DFT results

Compound & Space group & System & Theory & E$_{strain}$ [meV atom⁻¹] & Direction-averaged in-plane stress σ$_{ip}$ (positive for tension) [GPa] \\
\hline
Sn$_2$GeSe$_3$ & P3m1 & (11$\bar{2}$0) plane strained biaxially by +1.6% & LDA & 3.749 & 1.447 \\